First-principles data

Al₃IrMo₃Pt (R3), neutral Ir-on-Pt antisite, 32 atoms per supercell, pure elements as reference | SCAN+rVV10 (remark: doubtful: it includes the strain energy of another functional's geometry) | E_f 0.1 eV
VNi2Ga (Fm-3m) | mBEEF (remark: doubtful: it includes the strain energy of another functional's geometry) | enthalpy of formation -0.4 eV atom⁻¹